Calculated properties

Within PBE+U, Gd6Co6AsP16 (space group I-43m) is found to have a volume of 17.3 Å³ per atom.